Calculations on YZrPSe (R3m) with PET-OMat-S (machine-learned potential) yield a bulk modulus of 93 GPa.
Calculations on Ba<sub>3</sub>Mg<sub>5</sub>ZnSb<sub>6</sub> (P31m) with PET-OMat-S (machine-learned potential) yield a bulk modulus of 37 GPa.